## K₂NiCl₄ (I4/mmm, tetragonal), (100) facet, film 11.8 angstroms in thickness
r2SCAN+rVV10 results
magnetization M: 0.29 μB per atom

## BaSr2Fe2O6 (I4/mmm)
HSE06 results
remark: not the ground state
magnetization M: 0.91 μB per atom

## CaIr₂O₆ (P-31m, trigonal), (11-20) facet, film 7.9 angstroms in thickness
r²SCAN results
magnetization M: 0.30 μB per atom

## Mn₃Sb, thin (111)-oriented layer, thickness of about 9 Å, with substitution of the outermost Mn by Rh
PBEsol results
magnetization M: 0.93 μB per atom

## BaSrZrMnO6 (F-43m)
TASK results
remark: not the ground state
magnetization M: 0.30 μB per atom

## Sc₃Se, thin (001)-oriented layer, thickness of about 8 Å, with substitution of the outermost Sc by Er
PBEsol results
magnetization M: 0.57 μB per atom

## CoPt₃ (R-3m, rhombohedral), (11-20) facet, film 8.2 angstroms in thickness
r²SCAN results
magnetization M: 0.87 μB per atom

## Fe₈Pt (I4/mmm, tetragonal)
HSE06 results
magnetization M: 2.58 μB per atom

## Ta₅Mn₄Fe (P4/mmm, tetragonal), (110) facet, film 6.4 angstroms in thickness
r²SCAN results
magnetization M: 0.64 μB per atom

## VAlO3 (P21/m), (100) surface, 19.6 Å film
PBEsol results
remark: not the ground state
magnetization M: 0.40 μB per atom

## CoSeS (P2₁3, cubic), (001) facet, film 5.6 angstroms in thickness
PBEsol+SOC results
magnetization M: 0.33 μB per atom

## MnNi₂Al₃ (P4/mmm, tetragonal), (110) facet, film 4.0 angstroms in thickness
optPBE-vdW results
magnetization M: 0.53 μB per atom

## HoAsO₄ (I4₁/amd, tetragonal), (110) facet, film 10.0 angstroms in thickness
PBEsol results
magnetization M: 0.67 μB per atom

## MnPt2Ni9, (0001) film, about 12 Å thick ({111} on the underlying cubic axes), with Fe for the outermost Ni
r²SCAN results
magnetization M: 1.50 μB per atom

## Tl2CrFI3 (Immm)
HISS results
magnetization M: 0.57 μB per atom

## CrCo₅Al₄ (P4/mmm, tetragonal), (110) facet, film 4.0 angstroms in thickness
r²SCAN results
remark: doubtful
magnetization M: 0.51 μB per atom

## RuNi₂Cu₂ (R-3m, rhombohedral), (11-20) facet, film 6.4 angstroms in thickness
PBEsol results
magnetization M: 0.14 μB per atom

## FePt₂Ni (I-4m2, tetragonal)
LDA results
magnetization M: 1.04 μB per atom

## Ti₄CrWGa₄ (P4/m, tetragonal)
TPSS results
magnetization M: 0.26 μB per atom

## BaCoF₆ (R-3m, rhombohedral)
HSE06 results
magnetization M: 0.62 μB per atom

## Nb4MnFe3 (Im-3m)
r²SCAN results
magnetization M: 0.44 μB per atom

## AgMnBr₃ (C2/m, monoclinic)
HISS results
magnetization M: 1.00 μB per atom

## DyNi₂P₂ (I4/mmm, tetragonal), (100) facet, film 3.8 angstroms in thickness
PBEsol results
magnetization M: 0.93 μB per atom

## MgMnGe (P4/nmm, tetragonal), (100) facet, film 9.6 angstroms in thickness
PBEsol results
magnetization M: 0.76 μB per atom